First-principles data

When LuHBrI (P-3m1) (P-3m1 order with 15% unlike pairs) is calculated with revPBE0 (remark: doubtful: it includes the strain energy of another functional's geometry), the configurational energy relative to the ordered P3̄m1 structure containing 10% unlike pairs is 0.628 meV/atom.